Relaxed structures from a DFT study of the reaction MoO2Cl2* → MoO2Cl* + Cl* on Si-terminated Mo3Si(110) precovered with 7.4 CH3 per nm²

They can include metastable forms and reference structures, such as a clean host or a free molecule. Learned potentials proposed many of the starting structures, and made any amorphous part.

A slab (C10H30Mo48Si24), relaxed in rev-vdW-DF2 with the first 32 atoms held:
112
Lattice="11.9807 0 0 -3.9936 11.2955 0 0 0 22.5" pbc="T T F"
Si 5.99 0 6
Si 9.984 1.412 6
Si 1.997 2.824 6
Si 5.99 4.236 6
Si -1.997 5.648 6
Si 1.997 7.06 6
Si 5.99 8.472 6
Si -1.997 9.884 6
Mo 0.499 0.706 6.865
Mo 3.494 0.706 6.865
Mo -0.499 3.53 6.865
Mo 8.486 3.53 6.865
Mo 4.493 6.354 6.865
Mo 7.488 6.354 6.865
Mo 0.499 9.178 6.865
Mo 3.494 9.178 6.865
Mo 7.987 0.706 7.729
Mo 5.99 2.118 7.729
Mo 3.994 3.53 7.729
Mo 1.997 4.942 7.729
Mo 0 6.354 7.729
Mo -1.997 7.766 7.729
Mo 7.987 9.178 7.729
Mo 5.99 10.589 7.729
Mo 1.498 2.118 8.594
Mo 10.483 2.118 8.594
Mo 6.489 4.942 8.594
Mo 9.485 4.942 8.594
Mo 2.496 7.766 8.594
Mo 5.491 7.766 8.594
Mo -1.498 10.589 8.594
Mo 1.498 10.589 8.594
Si 4.008 1.421 9.418
Si 7.98 2.834 9.422
Si 0.005 4.242 9.428
Si 4.011 5.642 9.438
Si 7.994 7.079 9.418
Si 3.987 9.879 9.425
Si -0.022 8.496 9.455
Si -3.973 11.279 9.457
Mo 9.465 0.613 10.284
Mo 6.528 0.778 10.336
Mo 2.555 3.575 10.326
Mo 1.45 6.323 10.311
Mo -1.481 6.426 10.323
Mo 5.447 3.452 10.385
Mo -2.536 9.138 10.45
Mo 6.547 9.222 10.357
Mo 2.03 0.754 11.126
Mo 0.013 2.127 11.107
Mo 9.983 3.527 11.099
Mo 8.001 4.965 11.122
Mo 5.999 6.378 11.128
Mo 3.992 7.777 11.113
Mo 2.009 9.184 11.119
Mo 0.037 10.635 11.126
Mo 7.588 2.231 11.971
Mo 0.468 4.898 11.958
Mo 3.517 5.025 11.973
Mo -0.385 7.809 12.015
Mo 4.468 10.526 12.008
Mo 7.523 10.723 12.061
Mo 4.351 1.935 12.211
Mo 8.364 7.563 12.156
Si 9.922 1.374 12.667
Si 6.038 0.018 12.783
Si 1.965 2.884 12.841
Si 6 4.283 12.761
Si -1.944 5.619 12.813
Si 1.997 7.028 12.837
Si 5.944 8.481 12.845
Si -1.978 9.891 12.844
H 0.046 8.443 14.024
H 11.935 0.052 14.069
C -0.746 9.215 14.209
C -3.073 10.793 14.213
C 4.372 1.919 14.438
C 8.441 7.569 14.37
H 1.604 0.293 14.543
H -0.169 10.105 14.5
H 3.607 10.344 14.518
H -1.294 4.032 14.632
C 10.122 4.973 14.622
H 7.848 6.672 14.606
C 2.636 10.875 14.558
H 3.773 1.029 14.714
H 0.284 2.464 14.669
C 1.298 2.889 14.654
C 6.095 4.464 14.66
C 2.234 7.03 14.747
C 5.493 8.38 14.708
H -2.561 7.424 14.838
H 4.408 8.485 14.812
H 5.359 1.805 14.898
H 3.899 2.79 14.905
H 6.685 5.361 14.888
H 7.951 8.411 14.865
H 1.245 3.924 15.026
H 9.109 4.768 14.998
H 3.141 6.473 15.029
H -3.248 10.09 15.037
H 6.582 3.597 15.129
H 5.096 4.581 15.106
H 5.783 7.414 15.144
H -1.327 8.851 15.066
H 1.932 10.216 15.089
H 6.796 0.488 15.154
H 1.367 6.524 15.2
H 2.307 8.042 15.17
H 1.932 2.32 15.349
H -1.366 5.688 15.299
H 5.976 9.185 15.283
